DFT results

According to PBEsol+U, U2SiGeO8 (space group I-4) (remark: doubtful: it includes the strain energy of another functional's geometry) has an enthalpy of mixing ΔH$_{mix}$ from the I41/a end members UGeO$_{4}$ and USiO$_{4}$ of 8.396 meV per atom.